DFT results

Task: estimate the LAK on r²SCAN geometries result for an In atom (bonded to 6 O; 2.77 Å from the defect) at interstitial H (charge +1; as a hydroxyl; nearest metals Ga at 2.3 Å, Ga at 2.7 Å, In at 2.8 Å, Zn at 2.9 Å and In at 3.0 Å) in amorphous InGaZnO4 quenched at 3 K/ps (remark: such values missed their lab check, which had only other elements; a learned potential made the glass; includes a lasting rearrangement of the glass).
Answer: quadrupole coupling C_Q of ¹¹⁵In -191 MHz

Task: estimate the HSE06 on r²SCAN geometries result for an In atom (bonded to 6 O at 2.09 to 2.60 Å) in In2O3 with an amorphous structure (undefected host, quenched structure no. 4) (remark: such values missed their lab check, which had only other elements; a learned potential made the glass).
Answer: quadrupole coupling C_Q of ¹¹⁵In 171 MHz

Task: estimate the r²SCAN with semicore states result for an In atom (bonded to 5 O at 2.08 to 2.19 Å) in amorphous In-Ga oxide (In:Ga = 1:1) (defect-free, quenched sample 4) (remark: such values missed their lab check, which had only other elements; a learned potential made the glass).
Answer: quadrupole coupling C_Q of ¹¹⁵In 156 MHz

Q: What does r²SCAN give for an In atom (with a share of the trapped electrons; neighbours O at 2.11, 2.13 and 2.17 Å; nearest metal In at 2.80 Å; 3.19 Å from the defect) at an O vacancy holding one H (charge -1; as H on metal; the missing O was bonded to 1 In, 1 Ga and 2 Zn; nearest metals Zn at 1.9 Å, Ga at 1.9 Å, Zn at 2.4 Å, In at 3.2 Å and Ga at 3.4 Å) in amorphous phase of In-Ga-Zn-O with 3:1:2 cation stoichiometry (remark: such values missed their lab check, which had only other elements; a learned potential made the glass; it may ionize in a larger cell; metals trap two of the electrons, and in HSE06 such forms are almost never as stable as charge +1)?
A: The quadrupole coupling C_Q of ¹¹⁵In is 351 MHz and the field-gradient asymmetry η is 0.18.

Q: What does HSE06 on r²SCAN geometries give for an In atom (bonded to 5 O; to 6 O without the defect; 2.47 Å from the defect) at an O vacancy (charge +2; the missing O was bonded to 3 In; nearest metals In at 2.3 Å, In at 2.5 Å, In at 2.7 Å, Ga at 3.3 Å and Ga at 3.9 Å) in amorphous phase of In-Ga-Zn-O with 1:2:1 cation stoichiometry (remark: such values missed their lab check, which had only other elements; a learned potential made the glass)?
A: The quadrupole coupling C_Q of ¹¹⁵In is -351 MHz.

Task: estimate the r²SCAN result for an In atom (bonded to 6 O at 2.06 to 2.44 Å) in amorphous In-Ga-Zn oxide (In:Ga:Zn = 4:1:1) (defect-free, quenched sample 1) (remark: such values missed their lab check, which had only other elements; a learned potential made the glass).
Answer: quadrupole coupling C_Q of ¹¹⁵In -244 MHz and field-gradient asymmetry η 0.27

Q: What does LAK on r²SCAN geometries give for an In atom (with a share of the trapped electrons; neighbours O at 2.15, 2.17, 2.27, 2.36 and 2.53 Å; nearest metal In at 2.90 Å; 3.18 Å from the defect) at interstitial H (charge -1; as a hydroxyl; nearest metals Zn at 2.2 Å, Zn at 2.7 Å, In at 2.7 Å, Zn at 2.7 Å and Zn at 2.8 Å) in amorphous phase of In-Ga-Zn-O with 1:1:4 cation stoichiometry (remark: such values missed their lab check, which had only other elements; a learned potential made the glass; it may ionize in a larger cell; metals trap two of the electrons, and in HSE06 such forms are almost never as stable as charge +1)?
A: The quadrupole coupling C_Q of ¹¹⁵In is -220 MHz and the field-gradient asymmetry η is 0.66.

Task: estimate the r²SCAN result for an In atom (bonded to 6 O at 2.14 to 2.22 Å) in amorphous phase of In-Ga-Zn-O with 5:1:3 cation stoichiometry (undefected host, quenched structure no. 1) (remark: such values missed their lab check, which had only other elements; a learned potential made the glass).
Answer: quadrupole coupling C_Q of ¹¹⁵In 114 MHz and field-gradient asymmetry η 0.77

Task: estimate the HSE06 on r²SCAN geometries result for an In atom (bonded to 6 O; 2.85 Å from the defect) at interstitial H (charge +1; as a hydroxyl; nearest metals In at 2.5 Å, In at 2.7 Å, In at 2.8 Å, In at 2.8 Å and In at 2.9 Å) in a-In-Zn-O (cation ratio In:Zn = 5:1) (remark: such values missed their lab check, which had only other elements; a learned potential made the glass).
Answer: quadrupole coupling C_Q of ¹¹⁵In -231 MHz

Task: estimate the HSE06 on r²SCAN geometries result for an In atom (bonded to 5 O; 3.13 Å from the defect) at interstitial H (charge +1; as a hydroxyl; nearest metals In at 2.5 Å, Ga at 2.7 Å, In at 2.7 Å, In at 2.8 Å and In at 3.1 Å) in amorphous In-Ga-Zn oxide (In:Ga:Zn = 2:1:1) (remark: such values missed their lab check, which had only other elements; a learned potential made the glass).
Answer: quadrupole coupling C_Q of ¹¹⁵In -247 MHz

Task: estimate the LAK on r²SCAN geometries result for an In atom (bonded to 6 O; 3.95 Å from the defect) at interstitial H (charge -1; as H on metal; nearest metals Zn at 1.7 Å, Zn at 1.8 Å, Zn at 2.7 Å, Zn at 3.1 Å and Zn at 3.2 Å) in amorphous phase of In-Ga-Zn-O with 5:1:6 cation stoichiometry (remark: such values missed their lab check, which had only other elements; a learned potential made the glass; usually not the lowest form at this charge).
Answer: quadrupole coupling C_Q of ¹¹⁵In 295 MHz

Task: estimate the HSE06 on r²SCAN geometries result for an In atom (bonded to 5 O; to 6 O without the defect; 2.30 Å from the defect) at an O vacancy (charge +2; the missing O was bonded to 4 In; nearest metals In at 2.3 Å, In at 2.3 Å, In at 2.5 Å, In at 3.0 Å and In at 3.2 Å) in a-In-Ga-O (cation ratio In:Ga = 3:1) (remark: such values missed their lab check, which had only other elements; a learned potential made the glass; includes a lasting rearrangement of the glass).
Answer: quadrupole coupling C_Q of ¹¹⁵In -113 MHz

Task: estimate the LAK on r²SCAN geometries result for an In atom (bonded to 6 O at 2.05 to 2.37 Å) in a-In-Zn-O (cation ratio In:Zn = 2:1) (undefected host, quenched structure no. 1) (remark: such values missed their lab check, which had only other elements; a learned potential made the glass; the sign means little, as η is near 1).
Answer: quadrupole coupling C_Q of ¹¹⁵In 224 MHz

Task: estimate the r²SCAN result for an In atom (bonded to 5 O; 2.80 Å from the defect) at interstitial H (charge +1; as a hydroxyl; nearest metals In at 2.5 Å, In at 2.6 Å, In at 2.8 Å, In at 2.9 Å and In at 2.9 Å) in amorphous In-Ga-Zn oxide (In:Ga:Zn = 10:1:1) (remark: such values missed their lab check, which had only other elements; a learned potential made the glass; the structure isn't a minimum in HSE06; includes a lasting rearrangement of the glass).
Answer: quadrupole coupling C_Q of ¹¹⁵In 186 MHz and field-gradient asymmetry η 0.53